{"compound": "HfTi5Zn6 intermetallic", "space_group": "Immm", "method": "r2SCAN", "magnetic moment [μB/atom]": 0.0}
{"compound": "Zn2B2O5", "space_group": "P-1", "method": "r2SCAN", "K/G": 3.04, "v_l [km/s]": 6.63, "transverse speed of sound [km/s]": 3.17, "mean sound velocity v_m [km/s]": 3.56, "Debye temperature θ_D [K]": 499, "amorphous limit of the lattice thermal conductivity [W m⁻¹ K⁻¹]": 1.6}